First-principles data

Calculations on the gas-phase dissociative electron attachment e⁻ + Rh(Me-amd)(CO)2 → Rh(Me-amd)(CO)⁻ + CO (Me-amd: N,N'-dimethylacetamidinato) with r²SCAN-D4//ωB97X-D3(BJ) (remark: not checked against measurements) yield a 0 K thermochemical limit for the reaction of 1.25 eV.
With PBE0-D3(BJ)//ωB97X-D3(BJ), we obtain for the gas-phase dissociative electron attachment e⁻ + CF2=CH → CF2⁻ + CH (parent molecule: 2,2-difluorovinyl radical) (remark: not checked against measurements) a 0 K thermochemical limit for the reaction of 4.98 eV.